Simulation summary

DFT-PBEsol gives AlScO3 in No. 11 a lowest optical phonon at the zone centre (negative if imaginary) of 121.7 cm⁻¹.

DFT-PBEsol gives a (100)-oriented surface of AlInAu3 in No. 11 (10.8 Å film) (remark: doubtful: the cells may differ in a second way, such as a distortion that only some of them made, so their differences needn't come from the stated change) a work function of 4.4 eV.

DFT-PBEsol predicts that substitutional Mg on the Ag site (Mg_Ag) in Ga4Zn7Ag in No. 164 (1 in 4) has a substitution energy of -0.2 eV.

MS-B86bl predicts that a neutral Ba-on-Ir antisite defect (Ba_Ir) in Ga9Ir2Ba in No. 191 (24-atom cell) has a density of states within about 0.4 eV of the Fermi level of 0.387 states/eV per atom.

DFT-PBEsol predicts that O substituting for N in antiperovskite Cr3GaN in Pm-3m (1 in 8) has a density of states within about 0.4 eV of the Fermi level of 1.046 states/eV per atom.

r²SCAN+SOC gives a neutral Ge vacancy in La6SnGe in P4/mmm (32-atom cell) a density of states within about 0.4 eV of the Fermi level of 1.180 states/eV per atom.

MACE-MPA-0 (machine-learned potential) predicts that substitutional Mg on the In site (Mg_In) in InIr3B in No. 166 (1 in 7) has a substitution energy of -1.1 eV.

r²SCAN+D3(BJ)-ATM predicts that a (010)-oriented surface of Ca5SrO6 in No. 12 (15.4 Å film) has an ionization potential of 3.8 eV.

BLYP gives substitutional Sb on the P site (Sb_P) in B1 InP (1 in 16) a density of states within about 0.4 eV of the Fermi level of 0.531 states/eV per atom.

PET-MAD-S 1.6 (machine-learned potential) predicts that a neutral Ca vacancy (next to 6 Ca and 6 Sr) in Sr2Ca4La in P3m1 (28-atom cell, from the pure elements) has a formation energy of 1.0 eV.

r²SCAN+SOC predicts that Sn substituting for Ga in YRhInGa4 in P4/mmm (1 in 16) (remark: doubtful: it includes the strain energy of another functional's geometry) has a substitution energy of 0.5 eV.

DFT-HSE06 predicts that the (100) surface of TiRuO3 in P21/m (10.4 Å film) has a surface energy of 1.8 J/m2.

r²SCAN+D3(BJ) predicts that Hf substituting for La in NaCaLaF6 in P3 (1 in 6) (remark: doubtful: the cell isn't fully relaxed) has a calculated widest gap near the Fermi level of 7.894 eV and a calculated gap between filled and empty levels of 0.017 eV.

DFT-r2SCAN gives a neutral Ga vacancy (site 1 of 4) in In4Ga4As7Sb in Pm (32-atom cell, from the pure elements) (remark: doubtful) a formation energy of 2.7 eV.

DFT-PBEsol predicts that La6GeSe5 in C2/m has a density of states within about 0.4 eV of the Fermi level of 0.508 states/eV per atom, a shear modulus (Hill average) of 37.93 GPa, a Young's modulus (Hill average) of 97.05 GPa, a Poisson's ratio (Hill average) of 0.279, a longitudinal speed of sound in a polycrystal of 4.368 km/s and a transverse speed of sound in a polycrystal of 2.418 km/s.

DFT-PBEsol predicts that Co2AlGe2 in P-3m1 has a volume of 13 Å³/atom.

r²SCAN+rVV10 predicts that Ta2CuO6 in No. 2 (remark: not the ground state) has a largest spin moment on one atom of 0.704 μB.

DFT-PBEsol gives a neutral missing Ga atom (v_Ga) in GaZnRh4Sc2 in No. 123 (32-atom cell, from the pure elements) a formation energy of 4.2 eV.

DFT (LDA) gives Au2Y3Ge4 in No. 12 (remark: doubtful: it includes the strain energy of another functional's geometry) a formation energy of -0.8 eV/atom.

DFT-HSE06 predicts that HfTlS2F in No. 11 has a lattice constant a of 7.996 Å, a lattice constant b of 3.694 Å, a lattice constant c of 8.631 Å, a density of 6.345 g/cm³, a mean distance to the nearest neighbour of 2.396 Å and a β of the conventional cell of 106.9 °.

DFT-HSE06 gives a (001)-oriented surface of MoV2Ge6 in No. 21 (6.6 Å film) (remark: doubtful: it includes the strain energy of another functional's geometry) a surface energy of 1.3 J/m2.

N12 gives a neutral Si self-interstitial (Si_i) in PdSi2P3 in No. 44 (30-atom cell) (remark: doubtful: the average over energy may be far from the value at the Fermi level itself, and can even change the other way) a density of states within about 0.4 eV of the Fermi level of 0.170 states/eV per atom.

PET-MAD-S 1.6 (machine-learned potential) gives ZnNaK2F6 in No. 225 a shear modulus (Hill average) of 24.17 GPa, a Young's modulus (Hill average) of 62.20 GPa, an elastic constant C11 of 92.53 GPa, an elastic constant C12 of 26.70 GPa, an elastic constant C44 of 19.62 GPa and a Poisson's ratio (Hill average) of 0.287.

DFT-PBEsol gives the (11-20) surface of Ba3As in R-3m (4.6 Å film) a surface energy of 0.4 J/m2.

DFT-HSE06 predicts that substitutional Cd on the In site (Cd_In) in Al2InNP2 in No. 44 (1 in 5) (remark: doubtful) has a net spin moment of the cell of 0.500 μB and a largest spin moment on one atom of 0.062 μB.

HISS predicts that a (11-20)-oriented surface of MoWNb2C4 in No. 156 (4.4 Å film) has a density of states within about 0.2 eV of the Fermi level of 0.268 states/eV per atom.

PET-MAD-S 1.6 (machine-learned potential) predicts that a (100)-oriented surface of Zn3CdMgTe5 in No. 44 (4.4 Å film) has a surface energy of 0.3 J/m2.

DFT-HSE06 gives the (100) surface of Pb3SSeTe in C2/m (19.5 Å film) a mean distance to the nearest neighbour of 2.914 Å, a distance between the film's outermost nuclei of 18.43 Å and a shortest distance between two atoms of 2.644 Å.

rev-vdW-DF2 gives a neutral O interstitial defect (O_i) in CdCaI4 in No. 12 (36-atom cell, from the pure elements) (remark: doubtful: it includes the strain energy of another functional's geometry) a formation energy of -0.8 eV.

DFT-PBEsol gives ordered CdS0.5Se0.5 in No. 122 a calculated smallest direct gap of 0.718 eV.

DFT-PBEsol gives a neutral missing Hf atom (v_Hf) (next to 6 S) in a sheet of SnHf2S5Se (27-atom cell) (remark: doubtful) an electron affinity of 5.2 eV.

r²SCAN+SOC gives RhTa8 in No. 139 a density of states within about 0.2 eV of the Fermi level of 0.864 states/eV per atom.